Simulation summary

Formula	Space group	System	Theory	Calculated bandgap [eV]
Al3GaP4	Cm	+1.2% uniaxial strain along [010]	HSE06@PBE	2.3